corundum-type gallium oxide, interstitial sodium (Na_{i}), best-case growth conditions for incorporation, μ_Na = -1.4 eV with the elemental standard state as zero by r2SCAN with HSE06 band edges + a hydrogenic model with r2SCAN's band mass (remark: a lower state may be missing; not checked against measurements) → formation energy with Fermi level at valence band top (charge 0) 4.15 eV